Simulation summary

crystal, system, method, "R(P-Si) in the transition-state geometry, new bond [Å]", "R(H-Si) in the transition-state geometry, new bond [Å]", transition-state interatomic distance of the P–H bond broken in the reaction [Å], lower bound on the size of the imaginary frequency along the reaction coordinate at the TS [1/cm]
otherwise H-saturated 3C-SiC(001)-2×1 slab, "reaction PH3(g) → PH2* + H* (dissociative adsorption) at the two atoms of one dimer (bare Si and bare Si), 1.52 nm² cell", r²SCAN+rVV10, 2.28, 2.23, 1.54, 780